baddeleyite-type HfO2, W_Hf–Zr_Hf pair, charge 0, spin 1, about C1 symmetry, nucleus: Hf with 7 O at 2.05 to 2.24 Å, 3.42 Å from the atom with the most spin | r2SCAN on HSE06 geometries (remark: hardly checked against measurements for such a metal; the isotropic part lacks core polarization) | isotropic ¹⁷⁷Hf hyperfine coupling a 5.30 MHz | axial ¹⁷⁷Hf hyperfine coupling b (A∥ = a + 2b) 0.19 MHz
quartz (SiO2) (space group P3_221, No. 154), Te_O, charge +1, spin 1/2, about C1 symmetry, nucleus: Si with 3 O at 1.59 to 1.60 Å and 1 Te at 2.47 Å, 2.47 Å from the atom with the most spin, mean of 2 alike | DD-PBE0 on HSE06 geometries (remark: the isotropic part lacks core polarization) | isotropic ²⁹Si hyperfine coupling a 27.8 MHz | axial ²⁹Si hyperfine coupling b (A∥ = a + 2b) 1.32 MHz